Calculated properties

## ZrGeSi$_{2}$O$_{8}$ (C2, No. 5)
PBEsol results
shortest bond length from Zr to its first coordination sphere: 1.940 Å
maximum first-shell Zr–neighbour separation r$_{max}$: 1.942 Å

## fluorite-type nickel disilicide, ε$_{biax}$ = -1.2% in the (001) plane
MACE-MPA-0 (machine-learned potential) results
strain energy: 2.323 meV/atom
⟨σ$_{∥}$⟩ (tension positive): -2.317 GPa

## PbSi$_{3}$C$_{3}$Sn (P3m1, No. 156)
SevenNet-l3i5 (machine-learned potential) results
remark: doubtful: it relaxed to a cell whose proportions differ from the given one's by over 8%
bulk modulus: 100 GPa

## BiRbSe$_{2}$ (R$\bar{3}$m, No. 166)
MACE-MPA-0 (machine-learned potential) results
C$_{44}$: 18.61 GPa
ν (Hill average): 0.258
aggregate compressional wave velocity V$_{P}$: 3.067 km s⁻¹
polycrystalline transverse sound velocity: 1.751 km s⁻¹
Debye temperature derived from elastic moduli: 180.4 K

## BaSr2TiWO8 (R3m)
PBEsol results
E$_{f}$: -2.88 eV/atom

## LiBeP (P4/nmm)
GW (G0W0 from PBE) results
calculated minimum direct band gap: 2.444 eV

## ZrCrN$_{2}$Cl (F222, No. 22)
PBEsol results
volume per atom: 14.9 Å³ per atom

## Sc$_{3}$BN$_{4}$ (P2$_{1}$/m, No. 11)
rev-vdW-DF2 results
calculated minimum direct band gap: 0.571 eV

## Zr$_{2}$LaNaO$_{6}$ (I$\bar{4}$2m, No. 121), ε$_{biax}$ = +3% in the (001) plane
revPBE results
calculated minimum direct band gap: 3.561 eV

## corundum-type indium oxide (R$\bar{3}$c, No. 167)
HSE06@PBE results
calculated minimum direct band gap: 2.405 eV
measured: In2O3 (cubic, Ia-3): band gap 2.8 eV

## GaB$_{5}$N$_{6}$ (P$\bar{6}$2m, No. 189)
SCAN results
harmonic average of the effective mass of holes over crystal directions: 0.934 m_e

## SnSi$_{6}$Ge$_{7}$ (R3, No. 146)
GFN1-xTB (tight binding) results
polycrystalline transverse sound velocity: 3.051 km s⁻¹
Debye temperature derived from elastic moduli: 353.1 K